Calculated properties

Compound  Space group  System  Theory  Remark  Mean Fermi velocity [×10⁵ m/s]
TaSiAs  P4/nmm  r2SCAN structure  hybrid DFT (HSE06)  -  5.35
SrPtSb  P-6m2  r2SCAN structure  DFT (r2SCAN)  without dispersion, so weakly bound layers or chains may lie too far apart  7.66
CaGa4  I4/mmm  r2SCAN structure  hybrid DFT (HSE06)  -  12.2
MgPd2  Pnma  r2SCAN structure, axes b < a < c  r2SCAN + SOC  -  7.88
LaAg3Al2  P6/mmm  r2SCAN structure  hybrid DFT (HSE06)  -  6.71
Ir₃Sn₇  No. 229  structure optimized with r2SCAN  LAK  its Fermi surface is small, so slight doping could change this greatly  2.76
YNi₂Ge₂  No. 139  structure optimized with r2SCAN  DFT (r2SCAN)  -  5.48
La₂H₅  No. 141  structure optimized with r2SCAN  hybrid DFT (HSE06)  -  5.56